a single C adatom on Ru(10-10)
functional: PBEsol
shortest interatomic distance to Ru at the equilibrium adsorption site (lowest in energy): 1.96 Å
z$_{ad}$ − z$_{top}$(clean) at the lowest-energy site: 0.68 Å
q$_{Bader}$ at the most stable adsorption site: -0.67 e
abs(m$_{s}$) of the adatom from Hirshfeld partitioning, lowest-energy adsorption site: 0.00 μ_B

single W adatom on a coherently strained Ru bilayer on a substrate of Rh(111)
functional: PBEsol
remark: the added element's arrangement is assumed
d$_{TS}$(ad–Ru), shortest, lowest-barrier hop: 2.27 Å
transition-state height above the clean surface's topmost atom, for the lowest-barrier hop: 1.72 Å
Bader charge at the saddle point for the most favorable hop: 0.44 e
size of the adatom's Hirshfeld spin moment at the activated state of the easiest hop: 0.00 μ_B